When Co at the Ag position ($\mathrm{Co_{Ag}}$) in NaY$_2$AgSe$_4$ (P2/m) (1 in every 4 substituted) is calculated with DD-PBE0, the computed widest band gap in the vicinity of the Fermi level is 2.289 eV, the computed energy gap between occupied and unoccupied states is 2.289 eV, the total spin magnetic moment of the cell is 2 μB and the highest spin moment of any atom is 1.927 μB. Measurements on ZnSnO3 (phase not stated) find a band gap of 3.5 eV (1e+20 carriers per cm³). When a neutral F interstitial ($\mathrm{F_{i}}$) in ZnSnO$_3$ (R32) (40 atoms/cell) is calculated with HSE06 hybrid DFT, the computed widest band gap in the vicinity of the Fermi level is 2.678 eV, the computed energy gap between occupied and unoccupied states is 0.000 eV, the total spin magnetic moment of the cell is 1 μB and the highest spin moment of any atom is 0.098 μB.